Computed values

NH₃-assisted hydrolysis of the Si–C bond in Si(OSiH₃)₂(OH)-CH₃ (a low-k organosilicate cluster model) in aqueous solution (3 extra explicit H2O, [etchant] = 1 M, associative pathway) was studied in r2SCAN-D4/SMD//B3LYP-D4 (remark: this method missed its lab check), where its ΔG‡ at 25 °C (maximum rise in G from the reactants or any prior minimum) equals 149.8 kJ mol⁻¹ and its lg(k/s⁻¹) per bond from Eyring theory at 25 °C and c(etchant) = 1 mol/L equals -13.5. Within HSE06, a pair made of Be at the Al position and Ca at the Al position in wurtzite aluminum nitride (q = -1, S = 1/2, approximately C1 symmetry) is found to have a total net spin on aluminum atoms of 0.01 electrons, a total net spin on beryllium atoms of -0.01 electrons, a total net spin on calcium atoms of 0.05 electrons and a total net spin on nitrogen atoms of 0.95 electrons.